First-principles data

Within PET-OMat-S (machine-learned potential), hexagonal La2TaNbN4 [P-6m2] (remark: without LO-TO splitting) is found to have an ω_max(Γ) of 657 cm^-1.